DFT results

one F atom on free-standing monolayer h-BN with a 21.8° tilt grain boundary of pentagons and heptagons containing N–N bonds, permeation TS, relaxed defect asymmetric about the sheet plane, one side designated upper by HSE06-D3(BJ) on r²SCAN+rVV10 geometries (remark: bonds of the sheet break open; the gap may be that of the cell's other boundary) → calculated Γ-point band gap (96-atom sheet supercell) 3.54 eV
one H₂ molecule on free-standing monolayer hexagonal BN with a 13-atom nanopore (the three rings meeting at one B) whose 9 rim atoms each bear a single H, bound by physisorption by r²SCAN+rVV10 → calculated Γ-point band gap (92-atom sheet supercell) 5.02 eV
one B atom on free-standing monolayer h-BN with a 21.8° tilt boundary of pentagons and heptagons, with B-B bonds, permeation TS, relaxed defect asymmetric about the sheet plane, one side designated upper by HSE06-D3(BJ) on r²SCAN+rVV10 geometries (remark: bonds of the sheet break open; the gap may be that of the cell's other boundary; the top is no saddle, but the path's highest minimum; changing places with one of the sheet's atoms may be far easier) → calculated Γ-point band gap (96-atom sheet supercell) 2.41 eV